According to PBEsol, the band of the antisymmetric C-H stretch of CH3 bonded to C (4 modes per cell) at the reacting site after the step O-H* + SiMe3(NEt2) → O-SiMe2(NEt2)* + CH4 on amorphous SiO2 with 4.1 OH per nm² (1.5 nm² cell) (remark: not checked against measurements; one small patch, and a learned potential made the glass; the product may have lower forms) has an IR band intensity per simulation cell (electric field along the surface normal) of 8.1 km/mol.
According to r2SCAN+rVV10, TaCl5 on clean Pt(111) (0.94 intact molecules per nm²) has a d_min(Ta_ads-Pt_surf) of 2.52 Å, a d_min(Cl_ads-Pt_surf) of 2.40 Å and a largest Ta-Cl bond length change upon adsorption of 0.270 Å.
According to r2SCAN+rVV10, the etch step *RuOCl2 + *Cl → RuOCl3(g) (the Ru is an adatom, and takes Cl from the terrace) on Ru(10-10) with 1.1 Cl/nm² on the terrace (lateral cell area of 0.92 nm²) (remark: not checked against measurements; its electronic state is in doubt; r2SCAN+rVV10's magnetism here may be an artefact) has a reaction energy with the products still adsorbed of 0.42 eV.
According to r²SCAN, Ru at the bcc W Σ5 (310)[001] symmetric tilt GB (solute on the W site 2.1 Å away from the interface plane, boundary area of 0.79 nm² per solute atom) (remark: this method missed its lab check) has a segregation energy relative to a substitutional site in bulk W (negative = favorable segregation) of -0.62 eV.
According to r2SCAN+rVV10, the etch step ClF3(g) → ClF2 (on 2 Mg and 1 O) + F (on 2 Mg) (ClF3 breaking its Cl-F bond) on bare (100)-oriented MgO substrate (periodic slab with a lateral area of 1.41 nm²) has a position of the slab's highest filled level prior to reaction, with the vacuum level set to zero of -5.47 eV and an E_LUMO − E_vac of the slab before reaction of -1.40 eV.
According to r²SCAN, (Li, In) co-doped layered hexagonal ZnO with 16.7% Li and 16.7% In on the cation sites, layers held flat (fully relaxed, single Zn32Li8In8O48 SQS) (remark: the same calculation in HSE06 missed its lab check) has a computed bandgap (counting any defect levels) of 0.68 eV.
At the r²SCAN level, Mg incorporated on the Zr sublattice in monoclinic ZrO2 (M_tot = 1 μ_B at q = -1, M_tot = 0 μ_B at q = -2) (remark: one charge is never the lowest (negative U); such barriers missed their lab check, and real ones can be far lower) shows a classical activation energy for electron capture at charge -1, from the CC diagram of 1.47 eV.
At the HSE06 on r2SCAN geometries level, an O atom (bonded to 3 In; 2.80 Å from the defect) at interstitial H (charge -1; as H on metal; nearest metals Zn at 1.8 Å, In at 2.0 Å, In at 3.3 Å, In at 3.3 Å and In at 3.4 Å) in a-InZnO (In:Zn = 5:1) (remark: such values missed their lab check; a learned potential made the glass; usually not the lowest form at this charge; the sign means little, as η is near 1) shows a C_Q(¹⁷O) of 4.69 MHz.
At the PBEsol ΔSCF on r2SCAN+rVV10 geometries level, an O atom (in ORu; bonded to Ru, and to 2 Ta of the surface) of reacted RuO4 (split into ORu (on Ta) and 3 × O (on Ta)) on adsorbate-free Ta (110) facet (θ = 0.81 nm⁻²) (remark: not checked against measurements; other products may be lower) shows an O 1s binding energy shift relative to O bonded to Ru in gas-phase RuO4 (work function of the adsorbate-free surface added) of -3.76 eV.
According to r²SCAN, a Zn atom (bonded to 4 O; to 5 O without the defect; 2.70 Å from the defect) at interstitial H (charge -1; as a hydroxyl; nearest metals Zn at 2.2 Å, Zn at 2.4 Å, Zn at 2.4 Å, Zn at 2.4 Å and Zn at 2.7 Å) in a-GaZnO (Ga:Zn = 1:2) (remark: not checked against measurements; a learned potential made the glass; metals trap two of the electrons, and in HSE06 such forms are almost never as stable as charge +1; includes a lasting rearrangement of the glass; without the cell's charged background, about 0.2 eV higher per unit of positive charge; with the core hole its sign may differ) has an initial-state contribution to the Zn 1s binding energy shift from the average over Zn atoms in the defect-free film of 0.29 eV and a defect-induced initial-state shift in the Zn 1s binding energy of the same atom of 0.28 eV.
According to r2SCAN ΔSCF, an O atom (neighbours In at 2.14 Å (which has 5 O), In at 2.16 Å (5 O), In at 2.21 Å (5 O), In at 2.23 Å (6 O); 2.68 Å from the defect) at an O vacancy holding one H (charge +1; as H on metal; the missing O was bonded to 4 In; nearest metals In at 2.1 Å, In at 2.2 Å, In at 2.3 Å, In at 2.8 Å and In at 3.8 Å) in amorphous In-Ga-Zn-O (In:Ga:Zn = 4:1:1) (remark: not checked against measurements; a learned potential made the glass; without the cell's charged background, about 0.2 eV higher per unit of positive charge) has a ΔBE(O 1s) relative to the O mean in the defect-free film of 0.33 eV.
According to r2SCAN with half a core hole, an O atom (of a hydroxyl; neighbours Ga at 2.04 Å (which has 5 O), In at 2.26 Å (5 O), In at 2.42 Å (6 O); H at 0.976 Å; 0.98 Å from the defect) at interstitial H (charge +1; as a hydroxyl; nearest metals Ga at 2.5 Å, In at 2.8 Å, In at 2.9 Å, In at 3.0 Å and In at 3.0 Å) in amorphous InGaZnO4 with a low mass density of 4.75 g cm⁻³ (broadened by 1 eV, energy scale aligned to the experimental peak of ZnO) (remark: such values missed their lab check; a learned potential made the glass; includes a lasting rearrangement of the glass) has an oxygen K-edge XAS onset (0.25 Mb cross-section threshold) of 533.94 eV, an intensity-weighted mean energy of the O K-edge absorption (528–548 eV) of 540.21 eV, an O K-edge NEXAFS peak position (1st of 2) of 538.1 eV and a photon energy of O K-edge absorption peak 2 of 2 of 545.0 eV.
At the r2SCAN+rVV10 with HSE06 band edges level, Zn on Mg's site in Mg3CdTe4 (space group P-43m) (an ordered alloy, in the growth that favours it most, with chemical potentials relative to the elements of -0.04 eV for Zn and -1.02 eV for Mg) (remark: not checked against measurements) shows an E_f(q = +2, EF = E_VBM) of 0.51 eV, an E_f(q = 0, EF = E_VBM) of 0.10 eV, an E_f(q = -1, EF = E_VBM) of 3.73 eV and a defect formation enthalpy with the Fermi energy at midgap of 0.10 eV.
At the LC-ωPBE-D3(BJ)/SMD//B3LYP-D4 level, the aqueous cleavage of the Si-Si bond of SiF3-SiH2OH (a cluster model of silicon) by F⁻ (3 further explicit waters, etchant at 1 mol/L, associative path) (remark: this method missed its lab check) shows a Gibbs free energy of activation ΔG‡ at 25 °C for the greatest climb from the reactants or any previously reached minimum of 100.5 kJ/mol and a decadic logarithm of the Eyring–Polanyi rate per bond in s⁻¹ at 25 °C with etchant at 1 mol dm⁻³ of -4.8.
According to r²SCAN, B in an interstitial position in Zr (space group P6_3/mmc) (most stable position, B coordination: 6 Zr) (remark: rough, from a coarse k-mesh) has an Ω_rel of 11.2 Å³.
According to ωB97M-V//r2SCAN+rVV10, HNMe2 adsorbed on bare zinc-blende ZnS(110) (0.82 intact molecules per nm²) (remark: the same calculation in r2SCAN+rVV10 missed its lab check) has an electronic adsorption energy ΔE_ads, exothermic negative of -1.50 eV.